Relaxed structures from a DFT study of interstitial O near the interface of amorphous HfO2 on amorphous In2O3

They can include metastable forms and reference structures, such as a clean host or a free molecule. Learned potentials proposed many of the starting structures, and made any amorphous part.

A periodic cell (Hf40In52O159, charge +2), relaxed in HSE06:
251
Lattice="11 0 0 0 11 0 0 0 26.2338" pbc="T T T"
O 10.867 9.503 0.01
Hf 7.718 8.129 0.225
Hf 5.579 5.489 0.301
O 9.516 7.193 0.313
O 5.779 9.477 0.303
O 10.959 4.539 0.378
In 1.783 5.644 0.496
O 3.87 6.427 0.5
O 1.015 0.85 0.586
In 9.806 0.233 0.657
O 7.7 0.882 0.76
O 2.674 3.661 0.989
O 2.717 9.687 1.121
In 4.22 8.29 1.309
In 5.686 0.36 1.402
In 0.711 2.897 1.411
O 3.742 1.285 1.607
O 6.487 7.135 1.578
O 8.632 9.378 1.672
O 9.864 1.976 1.943
In 10.733 8.316 1.868
In 7.894 2.857 2.017
O 1.48 7.159 2.027
O 5.557 4.618 2.089
In 2.071 0.163 2.449
O 6.072 2.035 2.644
In 4.179 3.09 2.664
O 0.903 4.681 2.89
O 0.21 10.12 3.058
O 8.181 4.69 3.155
O 1.286 1.935 3.317
O 4.26 7.531 3.331
In 7.476 9.305 3.333
O 5.606 10.242 3.278
In 6.351 6.046 3.404
In 10.112 5.374 3.581
In 2.362 6.439 3.715
O 10.021 7.455 3.713
In 10.236 1.511 3.99
O 8.205 2.019 4.092
O 3.453 4.538 4.114
O 7.138 7.648 4.414
O 2.645 10.583 4.524
In 6.293 0.999 4.584
O 4.303 2.054 4.645
In 1.565 3.599 4.611
In 4.207 9.084 4.789
O 10.382 3.479 4.921
In 0.755 9.583 5.013
O 7.849 10.478 4.992
O 2.229 8.05 5.191
In 8.093 3.766 5.257
O 6.29 5.107 5.354
O 1.269 5.603 5.494
In 8.889 7.575 5.564
O 10.67 0.481 5.719
O 9.162 5.556 5.686
In 4.726 3.755 5.797
In 3.176 0.908 6.123
O 6.65 2.498 6.202
O 5.063 10.751 6.16
O 1.808 2.577 6.412
O 10.307 8.901 6.448
O 4.593 7.969 6.61
In 8.96 10.574 6.695
In 10.76 4.833 6.809
In 2.584 6.742 6.871
In 5.961 6.38 7.113
O 7.54 7.9 7.139
O 4.109 5.257 7.17
In 0.314 1.617 7.545
O 4.184 2.378 7.468
O 1.85 10.935 7.622
O 9.837 3.167 7.723
In 5.667 9.424 7.804
In 6.018 1.466 7.883
O 1.488 5.021 8.078
O 7.382 10.822 8.13
O 1.512 7.713 8.346
O 10.094 0.13 8.431
In 2.925 3.65 8.523
O 9.787 6.017 8.508
In 0.396 9.412 8.536
O 7.148 5.265 8.6
O 4.669 10.964 9.008
In 8.141 7.287 9.067
O 5.971 7.878 9.156
O 1.506 2.167 9.368
In 9.058 4.1 9.408
In 0.622 6.208 9.51
In 2.656 0.364 9.603
O 9.594 8.827 9.647
O 6.443 2.332 9.701
In 8.636 10.906 10.044
O 4.051 4.36 10.062
In 6.075 4.38 10.156
O 1.41 9.924 10.39
O 10.79 4.531 10.537
O 9.355 1.88 10.697
In 5.435 0.848 10.837
In 0.392 2.627 11.142
O 6.706 10.26 11.113
O 7.961 4.377 11.228
O 7.887 7.393 11.201
O 3.602 7.46 11.207
In 5.684 7.996 11.188
O 3.504 1.16 11.388
O 0.641 7.058 11.372
O 5.752 5.811 11.72
In 9.784 8.218 11.702
In 3.675 5.484 11.839
In 2.038 8.621 11.88
O 2.076 4.175 11.992
O 9.061 10.222 12.073
O 6.497 1.739 12.467
In 8.459 2.765 12.459
In 0.297 5.339 12.673
O 0.884 1.397 12.805
In 7.648 5.926 12.755
O 10.351 3.57 12.996
In 2.863 2.321 13.089
O 4.868 3.218 13.168
O 9.574 6.709 13.25
O 5.864 8.589 13.186
O 0.236 8.953 13.186
In 7.277 10.092 13.28
O 5.568 1.999 13.458
In 10.41 10.855 13.487
O 3.145 9.009 13.581
O 9.192 1.509 13.996
O 4.051 5.816 14.072
O 7.369 3.695 14.194
O 1.688 3.66 14.45
O 0.882 6.281 14.472
O 6.704 6.158 14.587
O 3.508 1.017 14.655
Hf 0.127 2.514 14.719
O 8.91 9.247 14.749
Hf 4.574 8.056 14.766
Hf 5.504 4.418 14.902
Hf 10.526 7.774 14.926
In 2.231 10.368 14.856
O 6.93 0.281 15.02
O 0.466 0.43 15.207
Hf 2.449 5.376 15.471
Hf 7.962 2.239 15.601
O 9.707 3.58 15.69
O 1.125 8.704 15.694
O 6.199 8.428 15.881
O 3.725 3.865 15.966
O 3.895 9.699 16.038
Hf 4.922 0.632 16.148
O 5.967 2.587 16.225
O 9.307 6.491 16.187
O 3.339 7.126 16.204
Hf 7.245 6.881 16.484
Hf 8.182 10.119 16.541
O 9.129 0.913 16.585
O 0.893 2.345 16.684
O 5.807 5.369 16.726
O 10.162 9.7 17.177
Hf 9.427 4.707 17.301
O 1.737 5.006 17.31
Hf 2.291 8.469 17.353
O 6.287 10.723 17.41
Hf 0.077 0.637 17.489
O 8.055 3.235 17.495
O 3.709 1.158 17.609
Hf 2.587 3.058 17.641
O 7.996 8.385 17.718
O 1.67 10.378 17.798
Hf 6.285 3.983 18.05
O 0.681 7.452 18.111
O 7.717 5.631 18.252
O 4.438 3.415 18.557
O 10.632 4.427 18.79
Hf 10.007 8.605 18.882
O 8.402 10.428 18.875
O 1.524 1.593 18.999
O 10.09 1.529 19.08
O 3.232 8.996 19.145
Hf 6.547 9.701 19.11
O 5.887 7.83 19.341
Hf 2.954 0.11 19.364
Hf 1.221 5.79 19.351
O 3.152 6.253 19.529
O 2.146 3.852 19.594
O 4.982 10.736 19.896
O 9.038 7.218 19.95
Hf 0.257 2.888 20.135
O 6.162 4.463 20.088
Hf 7.168 6.407 20.24
O 10.533 9.921 20.268
Hf 8.921 0.601 20.462
Hf 4.107 3.632 20.519
Hf 4.034 7.643 20.485
O 7.206 1.802 20.632
O 0.48 7.43 20.591
O 3.689 1.677 20.799
O 7.149 10.223 21.09
O 0.318 4.893 21.158
O 1.977 10.696 21.208
O 8.45 5.121 21.305
O 9.6 2.465 21.37
O 5.485 6.658 21.49
Hf 5.633 0.764 21.555
Hf 0.868 9.069 21.74
Hf 9.917 6.516 21.844
Hf 7.457 3.491 21.862
O 1.111 2.438 21.982
O 3.21 4.696 21.96
O 7.8 7.564 22.042
O 2.79 8.04 22.016
O 5.381 2.849 22.157
O 9.31 0.098 22.399
O 10.019 8.499 22.642
O 4.268 10.916 22.746
Hf 2.488 1.046 22.805
Hf 8.038 9.536 22.895
Hf 1.337 4.422 22.988
O 0.707 6.457 23.137
O 6.454 4.79 23.196
Hf 10.239 1.749 23.3
Hf 6.437 6.815 23.382
O 6.782 0.32 23.548
O 8.225 2.789 23.552
Hf 4.438 4.376 23.608
O 6.148 8.838 23.66
O 0.829 0.564 23.815
O 3.002 2.804 23.803
O 1.159 9.014 23.824
O 9.302 6.24 23.928
O 10.786 3.617 23.98
O 4.533 6.421 23.956
Hf 2.603 7.294 23.995
O 2.491 5.204 24.491
Hf 5.014 10.301 24.557
Hf 10.462 7.859 24.692
O 8.575 8.986 24.802
O 3.137 0.435 24.875
O 3.499 8.907 24.941
O 9.361 1.111 25.046
Hf 7.428 1.74 25.108
In 9.404 4.649 25.266
O 6.896 6.558 25.389
O 4.97 3.872 25.504
Hf 1.753 10.115 25.536
O 5.472 1.123 25.603
O 1.248 7.321 25.585
In 3.534 2.247 25.871
O 7.834 3.59 26.202

A periodic cell (Hf40In52O159, charge +1, net moment 1 μB), relaxed in HSE06:
251
Lattice="11 0 0 0 11 0 0 0 26.2338" pbc="T T T"
O 10.86 9.492 0.021
O 9.527 7.155 0.302
Hf 7.716 8.095 0.254
O 5.768 9.416 0.325
O 10.981 4.543 0.426
Hf 5.628 5.456 0.366
O 3.912 6.384 0.519
In 9.807 0.216 0.644
O 1.037 0.854 0.561
In 1.808 5.647 0.555
O 7.721 0.845 0.75
O 2.717 3.647 0.99
O 2.701 9.728 1.083
In 4.121 8.276 1.289
In 5.73 0.308 1.422
In 0.76 2.883 1.395
O 3.8 1.271 1.619
O 6.612 7.023 1.62
O 8.649 9.338 1.693
O 9.906 1.949 1.911
In 10.768 8.314 1.882
In 7.945 2.829 2.049
O 1.567 7.236 2.03
O 5.623 4.564 2.141
In 2.114 0.174 2.443
O 6.136 1.984 2.652
In 4.23 3.058 2.707
O 1.046 4.767 2.89
O 8.316 4.654 3.073
O 0.246 10.153 3.067
O 1.374 1.966 3.279
O 4.228 7.591 3.286
O 5.679 10.218 3.314
In 6.612 5.901 3.436
In 7.519 9.226 3.377
In 10.198 5.33 3.598
In 2.403 6.454 3.749
O 10.108 7.432 3.721
In 10.322 1.464 3.937
O 8.289 1.993 4.12
O 3.532 4.527 4.158
O 7.25 7.562 4.455
O 2.725 10.594 4.509
In 6.387 0.981 4.596
In 1.622 3.626 4.633
O 4.402 2.042 4.668
O 10.481 3.438 4.788
In 4.258 9.078 4.767
In 0.848 9.6 5.014
O 7.923 10.435 5.003
O 2.281 8.053 5.245
O 6.45 5.031 5.408
In 8.337 3.608 5.487
O 1.334 5.602 5.552
In 9.034 7.532 5.612
O 10.77 0.483 5.686
O 9.271 5.504 5.656
In 4.83 3.755 5.813
In 3.268 0.904 6.132
O 6.748 2.425 6.235
O 5.171 10.772 6.196
O 1.901 2.573 6.399
O 10.432 8.908 6.446
O 4.699 7.97 6.53
In 9.071 10.553 6.667
In 2.664 6.748 6.941
In 10.818 4.966 6.968
In 6.069 6.387 7.092
O 7.658 7.921 7.14
O 4.222 5.26 7.208
In 0.409 1.643 7.496
O 4.266 2.387 7.479
O 9.726 3.15 7.453
O 1.98 10.938 7.621
In 5.795 9.385 7.759
In 6.064 1.411 7.887
O 1.6 5.032 8.13
O 7.512 10.804 8.164
O 10.258 0.133 8.345
O 10.129 6.472 8.264
In 3.021 3.655 8.537
O 1.753 7.711 8.527
O 7.311 5.199 8.595
In 0.48 9.306 8.552
In 8.337 7.204 9.025
O 5.967 7.71 8.982
O 4.81 10.964 9.024
In 8.762 3.591 9.324
O 1.565 2.207 9.35
In 2.728 0.386 9.593
O 6.695 2.412 9.596
O 9.63 8.914 9.639
In 0.734 6.116 9.67
In 8.85 10.939 9.913
O 10.468 4.467 10.056
O 4.078 4.242 10.174
In 6.069 4.468 10.155
O 1.43 9.999 10.425
O 9.429 1.899 10.59
In 5.625 0.759 10.863
In 5.64 7.955 10.987
In 0.429 2.961 11.06
O 7.933 7.344 11.102
O 6.472 9.872 11.246
O 3.661 1.135 11.326
O 7.856 4.331 11.289
O 3.584 7.439 11.258
O 0.475 7.195 11.408
O 1.696 4.779 11.558
O 5.741 5.928 11.689
In 9.693 8.303 11.749
In 2.006 8.609 11.859
O 9.123 10.365 11.935
In 3.675 5.421 11.978
O 6.843 1.311 12.369
In 8.359 2.697 12.421
O 1.016 1.642 12.679
In 7.658 5.928 12.697
O 10.26 3.701 12.877
In 0.211 5.547 12.905
In 3.091 2.188 13.037
O 4.423 3.709 13.124
In 10.616 0.072 13.186
In 7.407 10.513 13.205
O 9.486 6.83 13.335
O 5.653 8.194 13.296
O 0.147 9.085 13.267
O 3.022 9.015 13.605
O 5.581 9.412 13.749
O 9.273 1.535 13.961
O 7.162 3.444 14.174
O 1.575 3.923 14.246
O 3.914 6.041 14.258
O 3.663 0.952 14.592
Hf 0.11 2.66 14.609
O 6.762 5.958 14.562
O 8.614 9.28 14.64
O 0.74 6.448 14.708
Hf 5.375 4.321 14.822
In 2.205 10.422 14.868
Hf 4.252 8.038 14.99
O 6.903 0.409 15.145
O 0.508 0.57 15.073
Hf 10.395 8.039 15.092
Hf 2.336 5.43 15.537
Hf 7.922 2.233 15.61
O 9.667 3.628 15.651
O 1.142 8.824 15.739
O 5.963 8.254 15.949
O 3.56 3.835 15.967
Hf 4.891 0.643 16.223
O 3.713 9.748 16.213
O 5.875 2.588 16.287
O 9.226 6.529 16.253
Hf 7.129 6.796 16.441
O 3.168 7.13 16.452
Hf 8.075 10.107 16.474
O 9.139 0.844 16.578
O 0.873 2.438 16.607
O 5.682 5.328 16.698
O 9.985 9.344 16.854
Hf 9.387 4.745 17.291
Hf 0.051 0.802 17.429
O 1.639 5.014 17.381
O 6.215 10.678 17.429
O 8.018 3.247 17.461
Hf 2.135 8.542 17.472
O 3.615 1.169 17.635
Hf 2.542 3.123 17.684
O 7.791 8.379 17.726
O 1.418 10.419 17.944
Hf 6.22 3.977 18.016
O 7.624 5.615 18.238
O 0.553 7.472 18.173
O 4.379 3.429 18.582
O 10.555 4.435 18.823
Hf 9.822 8.612 18.789
O 8.441 10.385 18.799
O 1.471 1.689 18.968
O 10.056 1.542 19.063
Hf 6.533 9.665 19.107
O 3.119 9.065 19.232
Hf 2.887 0.158 19.406
Hf 1.154 5.809 19.399
O 5.811 7.841 19.392
O 3.075 6.314 19.547
O 2.11 3.897 19.662
O 9.004 7.194 19.913
O 4.951 10.732 19.899
O 6.119 4.446 20.09
Hf 0.21 2.918 20.163
Hf 7.114 6.385 20.235
O 10.436 9.854 20.251
Hf 8.923 0.559 20.45
Hf 3.986 7.668 20.514
O 7.194 1.773 20.623
Hf 4.079 3.639 20.552
O 0.472 7.372 20.691
O 3.634 1.677 20.815
O 7.175 10.208 21.054
O 0.254 4.871 21.207
O 1.881 10.74 21.224
O 8.406 5.107 21.294
O 9.574 2.431 21.367
O 5.441 6.639 21.496
Hf 5.623 0.743 21.55
Hf 0.804 9.069 21.732
Hf 7.421 3.47 21.855
Hf 9.875 6.499 21.863
O 1.074 2.442 22.014
O 3.182 4.696 21.991
O 7.774 7.546 22.03
O 2.75 8.064 22.046
O 5.358 2.82 22.154
O 9.316 0.075 22.394
O 9.986 8.479 22.655
O 4.244 10.897 22.738
Hf 2.474 1.053 22.821
Hf 8.028 9.518 22.902
Hf 1.31 4.414 23.031
O 6.421 4.776 23.19
O 0.66 6.426 23.202
Hf 10.221 1.744 23.3
Hf 6.411 6.8 23.382
O 6.765 0.3 23.523
O 8.2 2.756 23.532
Hf 4.411 4.386 23.645
O 6.128 8.83 23.636
O 0.822 0.567 23.848
O 2.988 2.805 23.826
O 1.116 9.007 23.829
O 9.258 6.219 23.934
O 4.502 6.432 23.942
O 10.76 3.601 24.025
Hf 2.575 7.293 24.005
O 2.486 5.198 24.518
Hf 5.003 10.283 24.551
Hf 10.453 7.832 24.704
O 8.557 8.961 24.807
O 3.149 0.439 24.866
O 3.475 8.905 24.943
O 9.347 1.085 25.032
Hf 7.426 1.736 25.115
In 9.417 4.674 25.325
O 6.861 6.557 25.391
O 5.004 3.857 25.518
Hf 1.725 10.145 25.513
O 5.49 1.079 25.613
O 1.246 7.308 25.609
In 3.572 2.23 25.891
O 7.851 3.567 26.208

A periodic cell (Hf40In52O159, charge +1, net moment 1 μB), relaxed in HSE06:
251
Lattice="11 0 0 0 11 0 0 0 26.2338" pbc="T T T"
O 10.872 9.48 0.036
Hf 5.544 5.495 0.345
O 9.512 7.168 0.348
Hf 7.705 8.1 0.274
O 5.774 9.452 0.32
O 10.963 4.514 0.404
O 3.84 6.433 0.534
O 1.023 0.842 0.579
In 1.76 5.646 0.627
In 9.805 0.201 0.687
O 7.713 0.83 0.769
O 2.692 3.653 0.996
O 2.732 9.711 1.118
In 5.704 0.338 1.424
In 0.731 2.87 1.4
In 4.204 8.291 1.373
O 3.767 1.286 1.623
O 6.465 7.123 1.629
O 8.624 9.333 1.717
O 9.868 1.954 1.944
In 10.718 8.315 1.918
In 7.915 2.866 2.048
O 5.578 4.599 2.116
O 1.504 7.236 2.069
In 2.087 0.168 2.459
O 6.107 2.012 2.657
In 4.199 3.083 2.694
O 0.982 4.749 2.869
O 8.278 4.747 2.939
O 0.201 10.155 3.05
O 1.319 1.961 3.291
O 5.604 10.231 3.291
In 6.563 5.926 3.426
O 4.191 7.605 3.368
In 7.446 9.252 3.376
In 10.138 5.337 3.579
In 2.357 6.486 3.777
O 10.096 7.441 3.773
In 10.256 1.527 3.976
O 3.493 4.545 4.14
O 8.23 2.107 4.155
O 7.214 7.579 4.444
O 2.632 10.61 4.52
In 6.31 1.007 4.599
In 1.605 3.626 4.608
O 4.327 2.059 4.661
In 4.185 9.113 4.835
O 10.467 3.484 4.857
O 7.866 10.517 4.945
In 0.751 9.599 5.006
O 2.211 8.088 5.27
O 6.383 5.042 5.406
O 1.316 5.614 5.527
In 8.227 3.628 5.582
O 9.18 5.495 5.608
In 8.973 7.521 5.637
O 10.669 0.49 5.693
In 4.757 3.766 5.821
In 3.172 0.921 6.129
O 5.043 10.746 6.179
O 6.632 2.429 6.264
O 1.792 2.572 6.397
O 10.333 8.935 6.45
O 4.599 7.977 6.617
In 8.954 10.567 6.665
In 10.772 4.894 6.848
In 2.603 6.771 6.944
In 5.983 6.398 7.114
O 7.566 7.904 7.131
O 4.144 5.267 7.2
In 0.294 1.617 7.498
O 4.154 2.397 7.488
O 9.616 3.151 7.472
O 1.852 10.948 7.62
In 5.947 1.41 7.915
In 5.674 9.391 7.866
O 1.496 5.031 8.099
O 7.369 10.8 8.06
O 9.951 6.368 8.162
O 10.085 0.143 8.391
O 1.607 7.736 8.472
In 0.407 9.4 8.528
In 2.921 3.672 8.56
O 7.247 5.168 8.592
In 8.226 7.208 9.019
O 4.676 10.976 9.023
O 5.955 7.706 9.074
O 1.442 2.206 9.33
In 8.71 3.632 9.346
In 0.535 6.184 9.511
In 2.656 0.414 9.588
O 6.543 2.398 9.648
O 9.615 8.854 9.638
In 8.582 10.796 9.981
O 4.023 4.366 10.122
O 10.433 4.487 10.149
In 6.017 4.481 10.165
O 1.388 9.999 10.407
O 9.264 1.838 10.58
O 6.668 10.042 10.77
In 5.564 0.842 10.906
In 0.206 2.791 11.014
O 7.98 7.323 11.122
In 5.746 8.081 11.134
O 3.594 1.315 11.243
O 7.804 4.252 11.302
O 3.633 7.527 11.253
O 0.57 7.046 11.375
O 1.858 4.426 11.692
O 5.79 5.984 11.662
In 9.77 8.243 11.705
In 2.007 8.62 11.828
In 3.734 5.555 11.931
O 9.027 10.229 12.065
In 8.272 2.587 12.445
O 6.788 1.139 12.5
O 0.878 1.584 12.639
In 2.816 2.703 12.63
In 7.689 5.886 12.673
In 0.28 5.391 12.803
O 10.214 3.643 12.879
O 4.498 3.815 13.047
O 5.879 8.739 13.189
O 0.221 9.017 13.183
In 10.536 10.989 13.243
O 9.565 6.749 13.285
In 7.263 10.278 13.313
O 3.073 9.106 13.54
O 9.282 1.528 14.005
O 3.268 1.223 14.237
O 7.209 3.455 14.164
O 4.029 6.13 14.17
O 4.563 1.26 14.325
O 1.603 3.882 14.275
O 6.812 6.013 14.534
O 0.889 6.385 14.533
Hf 0.134 2.601 14.62
Hf 4.542 8.14 14.681
Hf 5.439 4.329 14.764
O 8.849 9.202 14.849
Hf 10.441 7.818 14.936
In 2.141 10.282 14.925
O 0.519 0.495 15.067
O 7.04 0.326 15.224
Hf 2.472 5.502 15.491
Hf 7.993 2.236 15.624
O 9.719 3.631 15.655
O 1.045 8.71 15.769
O 3.989 9.953 15.845
O 3.645 3.868 15.902
O 6.09 8.351 15.912
O 9.314 6.506 16.197
O 5.971 2.597 16.306
O 3.275 7.299 16.28
Hf 5.114 0.579 16.351
Hf 7.203 6.853 16.414
O 9.22 0.949 16.632
O 0.952 2.38 16.585
Hf 8.28 10.138 16.602
O 5.757 5.371 16.652
Hf 9.431 4.735 17.292
O 1.76 5.063 17.335
O 10.227 9.747 17.264
Hf 0.127 0.696 17.473
O 8.072 3.265 17.486
Hf 2.136 8.421 17.467
O 6.384 10.69 17.545
O 3.751 1.194 17.641
Hf 2.592 3.115 17.622
O 7.987 8.377 17.723
O 1.745 10.42 17.717
Hf 6.263 4.018 17.979
O 7.681 5.645 18.226
O 0.566 7.414 18.18
O 4.413 3.499 18.542
O 10.634 4.396 18.786
Hf 9.94 8.62 18.945
O 1.534 1.607 18.959
O 8.461 10.351 18.959
O 10.125 1.483 19.111
O 3.154 9 19.198
Hf 6.602 9.609 19.195
Hf 2.969 0.111 19.367
Hf 1.189 5.769 19.409
O 5.864 7.779 19.369
O 3.102 6.294 19.546
O 2.143 3.852 19.614
O 4.994 10.657 19.918
O 9.003 7.197 19.984
Hf 0.268 2.871 20.15
O 6.172 4.423 20.084
Hf 7.147 6.348 20.26
O 10.542 9.899 20.343
Hf 8.956 0.574 20.512
Hf 4.126 3.612 20.521
Hf 4.02 7.643 20.52
O 7.227 1.749 20.662
O 0.463 7.406 20.656
O 3.719 1.649 20.769
O 7.161 10.178 21.135
O 0.301 4.865 21.178
O 1.979 10.691 21.22
O 8.449 5.088 21.325
O 9.621 2.436 21.39
O 5.471 6.631 21.515
Hf 5.643 0.723 21.57
Hf 0.872 9.053 21.787
Hf 7.455 3.454 21.877
Hf 9.898 6.501 21.89
O 1.131 2.421 21.991
O 3.221 4.665 21.958
O 7.797 7.531 22.08
O 2.786 8.021 22.06
O 5.388 2.812 22.162
O 9.312 0.075 22.447
O 10.012 8.477 22.691
Hf 2.498 1.027 22.821
O 4.271 10.893 22.76
Hf 8.039 9.507 22.947
Hf 1.343 4.403 23.009
O 6.453 4.763 23.201
O 0.696 6.42 23.167
Hf 10.247 1.729 23.329
Hf 6.437 6.784 23.417
O 6.782 0.284 23.566
O 8.229 2.743 23.555
Hf 4.435 4.36 23.626
O 6.142 8.809 23.684
O 0.842 0.534 23.822
O 3.017 2.781 23.815
O 1.149 8.978 23.87
O 10.793 3.595 24.002
O 9.289 6.215 23.965
O 4.536 6.404 23.989
Hf 2.596 7.261 24.046
O 2.511 5.173 24.484
Hf 5.014 10.275 24.585
Hf 10.457 7.832 24.744
O 8.564 8.961 24.85
O 3.148 0.427 24.887
O 3.489 8.894 24.956
O 9.382 1.086 25.068
Hf 7.442 1.711 25.135
In 9.409 4.627 25.302
O 6.884 6.529 25.429
O 4.981 3.871 25.524
O 5.483 1.103 25.622
O 1.233 7.253 25.618
Hf 1.754 10.118 25.555
In 3.56 2.237 25.891
O 7.857 3.53 26.196

A periodic cell (Hf40In52O159), relaxed in HSE06:
251
Lattice="11 0 0 0 11 0 0 0 26.2338" pbc="T T T"
O 10.868 9.504 0.014
Hf 7.712 8.129 0.231
Hf 5.564 5.505 0.3
O 9.511 7.195 0.323
O 5.775 9.484 0.307
O 10.943 4.54 0.38
In 1.772 5.646 0.523
O 3.857 6.444 0.501
O 1.008 0.856 0.583
In 9.799 0.227 0.672
O 7.693 0.879 0.767
O 2.665 3.667 0.987
O 2.722 9.704 1.119
In 4.217 8.3 1.331
In 5.676 0.37 1.409
In 0.7 2.899 1.411
O 3.734 1.3 1.61
O 6.47 7.142 1.579
O 8.627 9.386 1.669
O 9.849 1.977 1.949
In 10.735 8.317 1.874
In 7.882 2.872 2.032
O 1.496 7.183 2.032
O 5.544 4.632 2.088
In 2.064 0.172 2.452
O 6.064 2.042 2.648
In 4.172 3.103 2.674
O 0.908 4.701 2.868
O 0.212 10.117 3.047
O 8.165 4.706 3.142
O 1.277 1.949 3.302
O 4.254 7.554 3.344
In 7.468 9.327 3.332
O 5.594 10.251 3.269
In 6.354 6.048 3.415
In 10.102 5.361 3.574
In 2.355 6.464 3.734
O 10.017 7.443 3.692
In 10.218 1.537 3.999
O 8.187 2.058 4.11
O 3.447 4.566 4.111
O 7.147 7.662 4.397
O 2.64 10.604 4.512
In 6.276 1.018 4.606
O 4.29 2.091 4.644
In 1.562 3.616 4.602
In 4.204 9.111 4.809
O 10.383 3.502 4.876
In 0.756 9.617 5.022
O 7.854 10.515 4.965
O 2.221 8.072 5.202
In 8.081 3.779 5.307
O 6.29 5.133 5.369
O 1.262 5.619 5.487
In 8.897 7.573 5.552
O 10.654 0.481 5.698
O 9.166 5.558 5.661
In 4.714 3.791 5.817
In 3.164 0.931 6.128
O 5.049 10.779 6.139
O 6.619 2.515 6.218
O 1.767 2.559 6.372
O 10.307 8.903 6.42
O 4.586 8.022 6.614
In 8.944 10.559 6.692
In 10.758 4.853 6.816
In 2.576 6.761 6.888
O 7.574 7.922 7.125
O 4.109 5.304 7.166
In 5.944 6.428 7.17
In 0.291 1.62 7.543
O 4.147 2.424 7.464
O 9.785 3.166 7.639
O 1.845 10.939 7.6
In 5.978 1.491 7.913
In 5.649 9.454 7.864
O 1.496 5.015 8.063
O 7.359 10.843 8.085
O 10.08 0.123 8.403
O 9.811 6.026 8.449
O 1.491 7.705 8.358
In 0.395 9.421 8.549
In 2.913 3.657 8.6
O 7.182 5.228 8.578
O 4.664 0.018 8.981
In 8.181 7.276 9.037
O 5.938 7.772 9.072
O 1.474 2.174 9.346
In 8.997 4.041 9.373
In 0.617 6.165 9.525
In 2.67 0.392 9.592
O 9.592 8.858 9.635
O 6.423 2.376 9.7
O 4.056 4.43 10.064
In 8.576 10.872 10.051
In 6.064 4.424 10.162
O 1.445 9.931 10.361
O 10.71 4.5 10.463
O 9.346 1.857 10.594
O 6.585 10.064 10.846
In 5.491 0.894 10.93
In 0.312 2.62 11.133
O 7.947 7.346 11.135
O 7.924 4.311 11.233
O 3.614 7.436 11.238
In 5.694 8.028 11.151
O 3.528 1.267 11.299
O 0.586 7.067 11.353
O 5.806 5.908 11.678
In 9.764 8.244 11.708
O 1.982 4.3 11.84
In 2.026 8.587 11.836
In 3.757 5.445 11.963
O 8.959 10.19 12.107
O 6.845 1.228 12.406
In 8.355 2.616 12.405
In 0.292 5.324 12.683
In 7.692 5.897 12.688
O 0.932 1.497 12.803
In 2.876 2.528 12.909
O 10.251 3.583 12.951
O 4.567 3.69 13.093
O 5.87 8.635 13.194
O 0.242 8.979 13.172
In 7.052 10.326 13.173
O 9.586 6.714 13.255
O 3.113 9.04 13.533
In 10.235 10.743 13.659
O 9.258 1.522 14.028
O 7.259 3.471 14.136
O 4.712 0.684 14.163
O 4.062 6.061 14.163
O 1.634 3.794 14.378
O 0.937 6.323 14.441
O 3.371 1.099 14.537
Hf 0.138 2.541 14.639
O 6.847 5.996 14.559
Hf 4.52 8.078 14.722
Hf 5.474 4.296 14.774
In 2.151 10.323 14.785
Hf 10.521 7.714 14.925
O 9.033 9.24 14.864
O 7.063 0.265 15.159
O 0.484 0.452 15.204
Hf 2.48 5.434 15.48
Hf 7.969 2.207 15.6
O 9.703 3.591 15.668
O 1.074 8.713 15.719
O 3.678 3.852 15.939
O 6.128 8.345 15.881
O 3.801 9.755 16.038
Hf 5.008 0.56 16.174
O 5.951 2.574 16.246
O 9.341 6.475 16.201
O 3.313 7.184 16.279
Hf 7.219 6.837 16.421
O 9.181 0.928 16.634
O 0.922 2.382 16.636
Hf 8.251 10.123 16.59
O 5.77 5.364 16.668
Hf 9.427 4.691 17.283
O 1.747 5.044 17.327
O 10.212 9.757 17.288
Hf 2.273 8.517 17.356
O 6.293 10.663 17.446
Hf 0.106 0.688 17.488
O 8.046 3.236 17.486
O 3.696 1.181 17.6
Hf 2.598 3.07 17.609
O 8.007 8.365 17.715
O 1.674 10.417 17.835
Hf 6.255 3.995 17.977
O 0.681 7.467 18.14
O 7.691 5.628 18.228
O 4.424 3.444 18.554
O 10.63 4.423 18.791
Hf 10.021 8.6 18.914
O 8.397 10.416 18.917
O 1.519 1.62 18.999
O 10.096 1.529 19.108
Hf 6.559 9.669 19.136
O 3.231 9 19.169
Hf 2.967 0.138 19.337
Hf 1.227 5.79 19.333
O 5.88 7.811 19.366
O 2.142 3.86 19.603
O 3.16 6.228 19.583
O 4.992 10.743 19.892
O 9.04 7.186 19.956
Hf 0.26 2.901 20.138
O 6.167 4.449 20.074
Hf 7.165 6.374 20.212
O 10.513 9.918 20.326
Hf 8.935 0.595 20.48
Hf 4.105 3.659 20.506
Hf 4.032 7.642 20.498
O 0.476 7.445 20.607
O 7.216 1.79 20.658
O 3.696 1.693 20.795
O 7.135 10.217 21.12
O 0.31 4.903 21.167
O 1.977 10.707 21.217
O 8.44 5.12 21.326
O 9.603 2.47 21.39
Hf 5.625 0.771 21.543
O 5.487 6.633 21.499
Hf 9.913 6.523 21.844
Hf 0.871 9.079 21.755
Hf 7.454 3.486 21.867
O 1.113 2.447 21.993
O 3.205 4.694 21.976
O 7.801 7.573 22.045
O 2.796 8.041 22.039
O 5.38 2.857 22.161
O 9.301 0.105 22.429
O 10.018 8.501 22.664
Hf 2.489 1.05 22.8
O 4.275 10.924 22.752
Hf 8.033 9.535 22.908
Hf 1.334 4.432 22.991
O 6.459 4.781 23.219
O 0.703 6.461 23.151
Hf 10.241 1.755 23.309
Hf 6.444 6.807 23.373
O 6.787 0.311 23.581
O 8.224 2.789 23.565
Hf 4.439 4.373 23.61
O 6.143 8.83 23.673
O 0.833 0.565 23.817
O 3.008 2.801 23.813
O 1.158 9.013 23.84
O 9.294 6.24 23.936
O 10.787 3.62 23.991
O 4.538 6.418 23.97
Hf 2.605 7.291 24.011
O 2.489 5.204 24.498
Hf 5.017 10.303 24.564
Hf 10.459 7.856 24.701
O 8.573 8.988 24.817
O 3.138 0.437 24.878
O 3.496 8.911 24.946
O 9.369 1.121 25.065
Hf 7.428 1.735 25.118
In 9.391 4.644 25.265
O 6.896 6.558 25.393
O 4.963 3.879 25.514
Hf 1.752 10.123 25.538
O 5.466 1.132 25.613
O 1.241 7.312 25.596
In 3.531 2.252 25.875
O 7.828 3.588 26.21
